Calculated properties

formula; symmetry; case; theory; remark; m_e* [mₑ]; measured
pyrargyrite Ag3S3Sb; -; -2.4% biaxial strain in (0001), no Poisson relaxation; PW91; doubtful: the gap is so narrow that the bands may be inverted; 0.43; -
PtS8SnZr2; C2/m; +2.4% biaxial strain in (100), no Poisson relaxation; GFN1-xTB (tight binding); -; 0.57; -
Bi2PbZrO6; Pmm2; -; SCAN; -; 0.58; -
β-Si3N4; P63/m; +3.6% uniaxial strain along [1-100]; PBEsol; doubtful; 0.67; Si3N4 (amorphous): electron mass = 0.5 m_e (film, approximate value)
normal spinel Al2MgO4; -; -; PBEsol; -; 0.37; -
paraelectric LiNbO3; -; -; PBE; doubtful; 0.59; -
w-BN; -; ε_biax = -1.6% in the (11-20) plane; GFN1-xTB (tight binding); -; 0.88; -
SnAl2HfO6; P4/mmm; at 6 GPa; PBE; -; 0.49; -
pyrochlore La2Ti2O7; Fd-3m; -; PBEsol; -; 0.89; -
Na5AuSb2; R-3m; -; PBE; -; 0.39; -
O10Ta3V; Pm; pressurized to 20 GPa; optB88-vdW+U; doubtful; 1.54; -
Al2GaIn3N6; P3m1; -; PBEsol; doubtful: the gap is so narrow that the bands may be inverted; 0.09; -
O4Ru; C2/c; -; r2SCAN+D3(BJ); -; 2.36; -
AuC2N2Na; R-3; pressurized to 5 GPa; r²SCAN; -; 0.12; -
Zn2STe; R3m; -; PBE; doubtful: the gap is so narrow that the bands may be inverted; 0.10; -
NbO8ScSi2; I-4m2; -; PBE; -; 2.03; -